AlMe2Cl adsorbed on bare RuAl(110), coverage 1.00 per nm², intact | rev-vdW-DF2 (remark: at best metastable, as a reacted form is lower in r2SCAN+rVV10) | min. d(Al–Ru), adsorbate Al to surface Ru 2.51 Å
Al(NMe2)3 adsorbed on bare Ru(0001), associative (non-dissociative) adsorption at 0.99 nm⁻² | vdW-DF2 | min. d(Al–Ru), adsorbate Al to surface Ru 2.69 Å